Calculated properties

## Ti4TaZn5 (space group P4/mmm)
DFT (r2SCAN) results
net magnetic moment: 0.00 μB/atom